DFT results

[optB88-vdW//rev-vdW-DF2] the reaction Ru(C2H5)Cp(CO)2* → Ru(C2H4)Cp(CO)2* + H* on Ru(10-15) precovered with 8.9 CO per nm², 1.69 nm² cell (remark: the same calculation in rev-vdW-DF2 missed its lab check on clean surfaces' barriers; it binds differently on the clean surface): energy of the transition state less that on the clean surface, both relative to the gas = 1.22 eV
[optB88-vdW//rev-vdW-DF2] reaction Rh(MeCp)(chd)* → Rh(cyclo[C(CH2)CHCHCHCH])(chd)* + H* on Rh(211) precovered with 7.9 NH per nm², 1.78 nm² cell, chd: 1,3-cyclohexadiene (remark: the same calculation in rev-vdW-DF2 missed its lab check on clean surfaces' barriers; it binds differently on the clean surface): energy of the transition state less that on the clean surface, both relative to the gas = 2.91 eV
[rev-vdW-DF2] the reaction Mo((CH3)3CN)2Cl2* → Mo((CH3)3CN)2Cl* + Cl* on Mo(110) precovered with 5.7 CH3 per nm², 1.75 nm² cell (remark: this method missed its lab check on clean surfaces' barriers; the saddle has no imaginary mode on a rigid slab; the clean surface's value is doubtful): energy of the transition state less that on the clean surface, both relative to the gas = 3.17 eV
[optB88-vdW//rev-vdW-DF2] reaction Ir(CH2CHCHCH2)(Cp)* + O* → Ir(CH2CHCCH2)(Cp)* + OH* on Ir(211) precovered with 7.7 O per nm², 1.82 nm² surface supercell (remark: the same calculation in rev-vdW-DF2 missed its lab check on clean surfaces' barriers; the clean surface's cell may differ in width): energy of the transition state less that on the clean surface, both relative to the gas = 2.77 eV
[optB88-vdW//rev-vdW-DF2] Si₂H₆(ad) → SiH₃SiH₂(ad) + H(ad) on NiSi(111) (Ni/Si-terminated) with dmap precoverage 1.9 nm⁻², 1.54 nm² cell, dmap: 1-dimethylamino-2-propoxide (remark: the same calculation in rev-vdW-DF2 missed its lab check on clean surfaces' barriers; the layer has a lower arrangement that the search missed; the surface itself rearranges; the clean surface's cell may differ in width; the clean surface's value is doubtful): energy of the transition state less that on the clean surface, both relative to the gas = 0.02 eV
[optB88-vdW//rev-vdW-DF2] the reaction SiH4* → SiH3* + H* on Si-terminated tetragonal MoSi2(112) precovered with 9.7 CO per nm², 1.24 nm² cell (remark: the same calculation in rev-vdW-DF2 missed its lab check on clean surfaces' barriers; the layer has a lower arrangement that the search missed; the surface itself rearranges; may include a further rebuilding of the surface; it binds differently on the clean surface; the top lies below the separated reactants or products): energy of the transition state less that on the clean surface, both relative to the gas = 0.32 eV